Task: estimate the r2SCAN result for monoclinic AlHfN6Zr4 in Pm, monoclinic (remark: doubtful: it includes the strain energy of another functional's geometry).
Answer: formation energy per atom -1.81 eV atom⁻¹

Task: estimate the PBE+D3(BJ) result for rhombohedral BrMg2P in R3m, rhombohedral.
Answer: formation energy per atom -0.79 eV atom⁻¹

Q: What does PET-OMat-S (machine-learned potential) give for SnMoS2Se2 in Cm (remark: doubtful: it includes the strain energy of another functional's geometry)?
A: The formation energy per atom is -0.28 eV atom⁻¹.

Q: What does PBE give for rhombohedral CMoTi in R3m, rhombohedral?
A: The formation energy per atom is -0.44 eV atom⁻¹.

Q: What does PBE give for rhombohedral N5NbTi4 in R-3m, rhombohedral (remark: doubtful: it includes the strain energy of another functional's geometry)?
A: The formation energy per atom is -1.59 eV atom⁻¹.

Task: estimate the SevenNet-0 (machine-learned potential) result for monoclinic HfN8Si5 in Pm, monoclinic.
Answer: formation energy per atom -1.11 eV atom⁻¹

Task: estimate the r2SCAN result for tetragonal AlBi2O6Ti in P4/mmm, tetragonal (remark: doubtful: it includes the strain energy of another functional's geometry).
Answer: formation energy per atom -2.20 eV atom⁻¹

Task: estimate the PBE result for tetragonal Co6MoTa in P4/mmm, tetragonal.
Answer: formation energy per atom -0.13 eV atom⁻¹